Calculated properties

BEEF-vdW gives the point defect V_{Hf}^{0} in HfSnO4 (I-4m2) (30-atom supercell, elemental reference states) a formation energy of 17.37 eV.
HSE06 hybrid DFT gives the point defect V_{O}^{0} (next to 2 Cr and 1 Te) in MnCr2TeO8 (Cmmm) (24-atom supercell, elemental reference states) (remark: not the ground state; doubtful: it includes the strain energy of another functional's geometry) a formation energy of 3.03 eV.
r²SCAN+rVV10 gives the point defect V_{Zr}^{0} in a sheet of ZrSHBr (48-atom supercell, elemental reference states) a formation energy of 6.05 eV.
DFT-LDA gives the point defect V_{Ag}^{0} in Hf2Pd3Ag (P4mm) (24-atom supercell, elemental reference states) (remark: doubtful: it includes the strain energy of another functional's geometry) a formation energy of 2.09 eV.
r2SCAN meta-GGA predicts that the point defect V_{Rh}^{0} in LaRh2CoGa4 (R-3m) (32-atom supercell, elemental reference states) has a formation energy of 1.79 eV.
SevenNet-l3i5 (machine-learned potential) predicts that the point defect Hg_{S}^{0} (site 3 of 3) in HgZn3S3Se (R3m) (32-atom supercell, elemental reference states) has a formation energy of 1.89 eV.
MS-B86bl gives a neutral C vacancy in Si3CSn2 (Cm) (36-atom cell, from the pure elements) (remark: doubtful: it includes the strain energy of another functional's geometry) a formation energy of 0.40 eV.
r²SCAN+D3(BJ) predicts that the point defect V_{In}^{0} (site 2 of 5) in In5Al3As8 (Cm) (32-atom supercell, elemental reference states) (remark: doubtful: it includes the strain energy of another functional's geometry) has a formation energy of 3.86 eV.